Pd2Si in P4/nmm by hybrid DFT (HSE06) -> theoretical E_gap 0.00 eV; vs experiment: Pd2Si (P-62m): band gap = 0 eV (a metal, no gap)
Fe2PtNi5 in Pbam by DFT (r2SCAN) -> theoretical E_gap 0.00 eV
InAl3BP5 in Cm by hybrid DFT (HSE06) -> theoretical E_gap 1.07 eV
IST (In3SbTe2) in P-3m1 by HISS -> theoretical E_gap 0.00 eV
Y3NiAl3Ge2 in P-62m by GAM -> theoretical E_gap 0.00 eV
CaAuBiSe3(010) slab in P21/m, film thickness 6.0 Å by hybrid DFT (HSE06) -> theoretical E_gap 2.56 eV
Rh3Sn4 in P-1 by hybrid DFT (HSE06) -> theoretical E_gap 0.00 eV
Ti4RuAg(110) slab in P4/mmm, film thickness 4.2 Å by hybrid DFT (HSE06) -> theoretical E_gap 0.00 eV
Rb2TiBrCl5 in I4mm by hybrid DFT (HSE06) -> theoretical E_gap 3.18 eV
NbPdSi(110) slab in Pnma, film thickness 8.1 Å by DFT (r2SCAN) -> theoretical E_gap 0.00 eV
Cs2AgNbS4 in Fddd, (010) surface, 10.6 Å film by hybrid DFT (HSE06) -> theoretical E_gap 2.47 eV
La2SnO5(100) slab in Pbam, film thickness 9.8 Å by PBEsol+D3 -> theoretical E_gap 1.87 eV
Pd2NiF8 in C2/m, (100) surface, 8.9 Å film by hybrid DFT (HSE06) (remark: not the ground state; doubtful) -> theoretical E_gap 0.43 eV
SnAsTe3 in R3m, sheet, 3 layers by hybrid DFT (HSE06) -> theoretical E_gap 0.00 eV
Ag2Al(010) slab in Cm, film thickness 4.4 Å by HISS -> theoretical E_gap 0.00 eV
AcCuTeO6 in P312 by HISS -> theoretical E_gap 3.30 eV
Mg6InGa5(010) slab in C2/m, film thickness 6.4 Å by HSEsol -> theoretical E_gap 0.00 eV
FeRh2Ge(100) slab in I4/mmm, film thickness 5.9 Å by hybrid DFT (HSE06) -> theoretical E_gap 0.00 eV
Sc2RuCo(110) slab in P4/mmm, film thickness 6.6 Å by DFT (r2SCAN) -> theoretical E_gap 0.00 eV
WIr8 in I4/mmm by HISS -> theoretical E_gap 0.00 eV
Zn2Ga2Al3(100) slab in C2/m, film thickness 22.8 Å by hybrid DFT (HSE06) -> theoretical E_gap 0.00 eV
CdHg3BeSTe4 in Pm by hybrid DFT (HSE06) -> theoretical E_gap 0.34 eV
K3AgH4 in Imm2 by hybrid DFT (HSE06) -> theoretical E_gap 3.05 eV
Hf3Zr3CoAl2 in P-62m by PBEsol+DMFT -> theoretical E_gap 0.00 eV